Computed values

r²SCAN run on 2H-WSe₂, Ta–O defect pair (Ta_{W}–O_{Se}), 2H polytype, at the measured lattice, charge -1, Cs symmetry, local vibrational mode: the 3rd highest of 4 finished: isotopic shift in harmonic frequency when the defect's ¹⁶O is replaced by ¹⁸O = -26.7 1/cm
LC-ωPBE-D3(BJ)/SMD//B3LYP-D4 run on Si–O bond cleavage in Si(OSiH₃)₂(OCH₃)-OSiH₃ (a cluster model of SiO₂) by H₃PO₄ in aqueous solution, associative pathway, 3 additional explicit waters, etchant concentration 1 mol/L (remark: this method missed its lab check; in ωB97M-V/SMD it lies below a neighboring minimum, so is no barrier from that side) finished: Gibbs energy ΔG of the Si–O bond-breaking transition state TS3 at 25 °C referenced to infinitely separated reactants = 71.1 kJ mol⁻¹
rev-vdW-DF2 run on single Ir_Al defect 5.3 Å beneath the Al-terminated Al₃Ta(110) surface (remark: this method missed its lab check on pure metals) finished: energy to replace one aluminum atom with iridium using the elemental solids as reservoirs = -0.15 eV
r2SCAN+rVV10 run on La-doped monoclinic HfO₂ (P21/c) with La on 12.5% of cation sites and charge-compensating vacancies on 3.12% of O sites, epitaxial constraint: polar phase (001), biaxial strain -2%, orientation of lowest energy for this phase, 1 SQS, Hf₂₈La₄O₆₂ (remark: not checked against measurements; the polar phase is strongly distorted) finished: ΔE vs. polar Pca21 film = 14.4 meV per formula unit
harmonic transition-state theory on optB88-vdW//rev-vdW-DF2 run on H-transfer step from adsorbed CH₃CH₂CH₂CH₂ to the Ir(100) surface, CH₃CH₂CH₂CH₂* → CH₃CH₂CH₂CH* + H* (remark: the same calculation in rev-vdW-DF2 missed its lab check on barriers) finished: log10 k_fwd (s⁻¹) at 200 °C = 11.1, log10 k_fwd (s⁻¹) at 300 °C = 11.5, log10 k_fwd (s⁻¹) at 400 °C = 11.8, base-10 logarithm of the per-site reverse rate constant in s⁻¹ at 300 °C and unit coverages = 7.7
LDA on r2SCAN+rVV10 geometries run on (010) 180° domain wall in orthorhombic Pca21 Hf₀.₉₄₄La₀.₀₂₈Ta₀.₀₂₈O₂, tetragonal distortion pattern preserved across the wall, polar layers aligned, single random configuration of 216 sites (remark: not checked against measurements; a layer may have turned towards the monoclinic phase) finished: wall energy = 469 mJ/m²
r²SCAN run on RuTi (Pm-3m, #221), Ca incorporated on the Ti sublattice (remark: not checked against measurements; may not be converged with the cell's size) finished: Ca impurity formation energy, referenced to bulk Ca and bulk Ti = 3.00 eV
r²SCAN run on Pd at the Σ9 (221)[1-10] symmetric tilt grain boundary in bcc Mo, substituting on the most compressed Mo site, one solute atom per 0.89 nm² (remark: this method missed its lab check) finished: energy of the segregated solute minus that of the solute on a substitutional site in bulk Mo = -1.51 eV
r2SCAN-D4//ωB97X-D3(BJ) run on the gas-phase ligand exchange NbHF4 + SiH4 → NbH2F3 + SiH3F (remark: not checked against measurements) finished: enthalpy of activation at 298 K (singlet pathway, from separated reactants) = 70.3 kJ mol⁻¹
r²SCAN run on amorphous In-Zn oxide (In:Zn = 2:1), O atom (bonded to 3 In and 1 Zn; 3.08 Å from the defect) at an O vacancy holding one H (charge -1; as H on metal; the missing O was bonded to 3 In; nearest metals In at 1.8 Å, In at 2.1 Å, In at 2.7 Å, In at 3.5 Å and In at 3.6 Å) (remark: such values missed their lab check; a learned potential made the glass; it may ionize in a larger cell; metals trap two of the electrons, and in HSE06 such forms are almost never as stable as charge +1) finished: ¹⁷O C_Q = -2.00 MHz, quadrupolar asymmetry parameter ηQ = 0.82
r2SCAN molecular dynamics run on β-Si₃N₄(10-10) slab carrying 4.5 NH₂ and 4.5 NH per square nanometer, recoil ejection of N from the surface, outward normal impulse on the nitrogen atom, bound to the surface via 3 silicon neighbors and recessed 2.70 Å from the highest atom, recoil energy 17.59 eV, one trajectory in a 1.32 nm² cell at 0 K finished: pull-back force on N at 47.71 fs = 0.20 eV/Å, pull-back force on N at 59.71 fs = 0.07 eV/Å, pull-back force on N at 71.71 fs = 0.04 eV/Å
HSE06 ΔSCF on r2SCAN geometries run on amorphous Ga-Zn oxide (Ga:Zn = 1:1), O atom (neighbours Ga at 1.91 Å (which has 4 O), Ga at 1.92 Å (4 O), Ga at 1.98 Å (4 O); 2.19 Å from the defect) at an O vacancy (charge +2; the missing O was bonded to 3 Ga; nearest metals Ga at 1.8 Å, Ga at 1.8 Å, Ga at 2.3 Å, Zn at 3.3 Å and Zn at 3.4 Å) (remark: not checked against measurements; a learned potential made the glass; includes a lasting rearrangement of the glass; without the cell's charged background, about 0.2 eV higher per unit of positive charge) finished: ΔBE(O 1s) relative to the O mean in the defect-free film = 1.18 eV
ωB97M-V//ωB97X-D3(BJ) run on reactant complex of the gas-phase reaction HfCp2Cl2 + cyclo[OSiH2OSiH2] → Hf(OSiH2OSiH2(cyclo[CHCHCHCHCH]))CpCl2, singlet; second reactant: a molecular model of a siloxane ring of two Si; surface modeled: silica (remark: not checked against measurements) finished: enthalpy relative to the separated reactants at 298 K = -54.4 kJ mol⁻¹
LAK on r2SCAN geometries run on amorphous GaZnO_x (Ga/Zn = 2/1), O atom (bonded to 3 Ga; 2.70 Å from the defect) at an O vacancy holding two H (charge +2; as one H on metal and a hydroxyl; the missing O was bonded to 2 Ga and 1 Zn; nearest metals Zn at 1.7 Å, Ga at 1.8 Å, Ga at 3.1 Å, Ga at 3.3 Å and Ga at 3.3 Å) (remark: such values missed their lab check; a learned potential made the glass; includes a lasting rearrangement of the glass) finished: ¹⁷O C_Q = 5.88 MHz
rev-vdW-DF2 run on reaction H₂* → 2 H* on Si-terminated TaSi₂(10-12) precovered with 9.2 Cl per nm², A = 1.53 nm² (remark: this method missed its lab check on clean surfaces' barriers; the surface itself rearranges; the layer rearranges into a lower form than its reference; the layer has a lower arrangement that the search missed; counts from the reactant's rearranged layer; the top may be too high, as its layer is in a higher form than the reactant's; may include a further rebuilding of the surface; the layer is metastable; getting through the layer probably has a higher barrier) finished: barrier height from the adsorbed reactant to the transition state = 0.46 eV
r2SCAN+rVV10 run on three-Ga-backed N dangling-bond trap near the Al₂SiO₅-on-GaN(0001) interface, 1.0 Å into the GaN from interface 2, the N face, (000-1), of GaN against Al2SiO5, total charge 0, reaction: N-H + H′2 → N-H′ + HH′ (remark: one path at one site in one model; not checked against measurements) finished: barrier for the forward reaction = 2.14 eV, reverse reaction barrier = 2.14 eV, ΔE = E_final − E_initial = 0.00 eV